Computed values

According to HSE06, a fluorine–aluminum defect pair (F(O)–Al(Hf)) in o-hafnium(IV) oxide (Pca21) (charge -1, spin 1/2, on the O site with 3 Hf at a mean 2.10 Å, about C1 symmetry, nucleus: Hf with 7 O at 2.06 to 2.27 Å, 3.46 Å from the atom with the most spin) (remark: hardly checked against measurements for such a metal; this charge is never the stable one; the electron may be partly the host's own; the orbital term is left out, and may be large; the isotropic part lacks core polarization) has a ¹⁷⁷Hf HFC principal value A_ii (lowest in magnitude) of -5.80 MHz, an intermediate-magnitude principal value of the ¹⁷⁷Hf hyperfine tensor of -10.7 MHz and a ¹⁷⁷Hf A-tensor eigenvalue of largest magnitude of -11.5 MHz.

At the HSE06 level, a vacancy of Si in HfSiO4 (I41/amd) (charge +2, spin 2, about Cs symmetry, nucleus: Hf with 8 O at 2.06 to 2.30 Å, 4.68 Å from the atom with the most spin) (remark: a lower, rearranged state exists; the state is in doubt; the isotropic part lacks core polarization) shows a ¹⁷⁷Hf HFC principal value A_ii (lowest in magnitude) of -7.21 MHz, an intermediate-magnitude principal value of the ¹⁷⁷Hf hyperfine tensor of -7.95 MHz and a ¹⁷⁷Hf A-tensor eigenvalue of largest magnitude of -8.09 MHz.

At the HSE06 level, a tungsten–aluminum defect pair (W(Hf)–Al(Zr)) in HfZrO4 (hafnium zirconate) (Pc) (polar orthorhombic phase, Hf and Zr in alternate (001) planes, charge +2, spin 1/2, about C1 symmetry, nucleus: Hf with 7 O at 2.00 to 2.31 Å, 2.28 Å from the atom with the most spin) (remark: the isotropic part lacks core polarization) shows a ¹⁷⁷Hf HFC principal value A_ii (lowest in magnitude) of -10.6 MHz, an intermediate-magnitude principal value of the ¹⁷⁷Hf hyperfine tensor of -11.1 MHz and a ¹⁷⁷Hf A-tensor eigenvalue of largest magnitude of -11.9 MHz.